the reaction Mo(NH2)Br* + H* → Mo(NH2)* + HBr* on Mo/N-terminated β-Mo2N(001) by harmonic transition-state theory on rev-vdW-DF2 (remark: this method missed its lab check on barriers; the program warned about an electronic state; the saddle is only one stage's, and another may be higher; DFT didn't follow the whole path) -> log10 of the forward rate constant in s⁻¹ (200 °C, per site at unit coverages) -14.8, log10 of the forward rate constant in s⁻¹ (300 °C, per site at unit coverages) -9.7, log10 of the forward rate constant in s⁻¹ (400 °C, per site at unit coverages) -6.3
the reaction NH2N* → NHN* + H* on Mo(111) by harmonic transition-state theory on rev-vdW-DF2 (remark: this method missed its lab check on barriers) -> log10 of the forward rate constant in s⁻¹ (200 °C) 6.3, log10 of the forward rate constant in s⁻¹ (300 °C) 7.6, log10 of the forward rate constant in s⁻¹ (400 °C) 8.5, log10 of the backward rate constant in s⁻¹ (300 °C, per site at unit coverages) 2.8
cyclo[CH2CH2CH2CH2CHCH]_ads → cyclo[CH2CH2CH2CHCHCH]_ads + H_ads at the ruthenium (10-11) surface by harmonic transition-state theory on optB88-vdW//rev-vdW-DF2 (remark: the same calculation in rev-vdW-DF2 missed its lab check on barriers) -> log10 of the forward rate constant in s⁻¹ (200 °C) 11.3, log10 of the forward rate constant in s⁻¹ (300 °C) 11.6, log10 of the forward rate constant in s⁻¹ (400 °C) 11.8, log10 of the backward rate constant in s⁻¹ (300 °C, per site at unit coverages) 7.6, log10 of the reaction probability per collision from the gas (300 °C) 0.0
reaction Al(hfac)(CH3)* → Al(CH3)* + hfac* on Rh(111), hfac: hexafluoroacetylacetonate by harmonic transition-state theory on RPBE//rev-vdW-DF2 -> log10 of the forward rate constant in s⁻¹ (200 °C) 1.3, log10 of the forward rate constant in s⁻¹ (300 °C) 3.5, log10 of the forward rate constant in s⁻¹ (400 °C) 5.0, log10 of the backward rate constant in s⁻¹ (300 °C, per site at unit coverages) 11.0
reaction H2* + Cl* → HCl* + H* on Si-terminated C49-TiSi2(021) (axes a < c < b) by harmonic transition-state theory on RPBE//rev-vdW-DF2 -> log10 of the forward rate constant in s⁻¹ (200 °C, per site at unit coverages) -5.7, log10 of the forward rate constant in s⁻¹ (300 °C, per site at unit coverages) -3.0, log10 of the forward rate constant in s⁻¹ (400 °C, per site at unit coverages) -1.2, log10 of the backward rate constant in s⁻¹ (300 °C, per site at unit coverages) 5.7
the reaction Ir(chd)* + O* → Ir* + cyclo[CH(O)CHCH2CH2CHCH]* on Ir(111), chd: 1,3-cyclohexadiene by harmonic transition-state theory on optB88-vdW//rev-vdW-DF2 (remark: the same calculation in rev-vdW-DF2 missed its lab check on barriers; the saddle is only one stage's, and another may be higher; a much lower path may exist; DFT didn't follow the whole path) -> log10 of the forward rate constant in s⁻¹ (200 °C, per site at unit coverages) -11.1, log10 of the forward rate constant in s⁻¹ (300 °C, per site at unit coverages) -7.2, log10 of the forward rate constant in s⁻¹ (400 °C, per site at unit coverages) -4.4, log10 of the backward rate constant in s⁻¹ (300 °C, per site at unit coverages) 4.1
surface dissociation step COH* + * → CO* + H* on Al/Sc-terminated Al3Sc(111) by harmonic transition-state theory on r2SCAN+rVV10//rev-vdW-DF2 (remark: the same calculation in rev-vdW-DF2 missed its lab check on barriers) -> log10 of the forward rate constant in s⁻¹ (200 °C) 8.0, log10 of the forward rate constant in s⁻¹ (300 °C) 8.9, log10 of the forward rate constant in s⁻¹ (400 °C) 9.6, log10 of the backward rate constant in s⁻¹ (300 °C, per site at unit coverages) -1.9
SiCl* dissociation to Cl* and Si* on the Ni(111) surface by harmonic transition-state theory on r2SCAN+rVV10//rev-vdW-DF2 (remark: the same calculation in rev-vdW-DF2 missed its lab check on barriers) -> log10 of the forward rate constant in s⁻¹ (200 °C) 6.5, log10 of the forward rate constant in s⁻¹ (300 °C) 7.6, log10 of the forward rate constant in s⁻¹ (400 °C) 8.3, log10 of the backward rate constant in s⁻¹ (300 °C, per site at unit coverages) 6.8
the reaction CHC(CH)CH* → CHCCH* + CH* on Si-terminated hexagonal MoSi2(10-11) by harmonic transition-state theory on RPBE//rev-vdW-DF2 (remark: the surface itself rearranges) -> log10 of the forward rate constant in s⁻¹ (200 °C) -0.4, log10 of the forward rate constant in s⁻¹ (300 °C) 2.1, log10 of the forward rate constant in s⁻¹ (400 °C) 3.8, log10 of the backward rate constant in s⁻¹ (300 °C, per site at unit coverages) 0.1
dissociation step *SiHCH2CHCH2 → *CH2CHCH2 + *SiH on the (111) facet of NiSi terminated by both Ni and Si by harmonic transition-state theory on RPBE//rev-vdW-DF2 (remark: the surface itself rearranges) -> log10 of the forward rate constant in s⁻¹ (200 °C) 4.8, log10 of the forward rate constant in s⁻¹ (300 °C) 6.5, log10 of the forward rate constant in s⁻¹ (400 °C) 7.6
transfer of one N(CH3)2 group from adsorbed Ta(N(CH3)2)3 to the Al-terminated Al3Ta(110) surface to leave adsorbed Ta(N(CH3)2)2 by harmonic transition-state theory on RPBE//rev-vdW-DF2 -> log10 of the forward rate constant in s⁻¹ (200 °C) 3.1, log10 of the forward rate constant in s⁻¹ (300 °C) 4.9, log10 of the forward rate constant in s⁻¹ (400 °C) 6.1, log10 of the backward rate constant in s⁻¹ (300 °C, per site at unit coverages) 1.5
the reaction CHOH* → HCO* + H* on W(110) by harmonic transition-state theory on r2SCAN+rVV10//rev-vdW-DF2 (remark: the same calculation in rev-vdW-DF2 missed its lab check on barriers) -> log10 of the forward rate constant in s⁻¹ (200 °C) 7.2, log10 of the forward rate constant in s⁻¹ (300 °C) 8.3, log10 of the forward rate constant in s⁻¹ (400 °C) 9.0, log10 of the backward rate constant in s⁻¹ (300 °C, per site at unit coverages) -7.1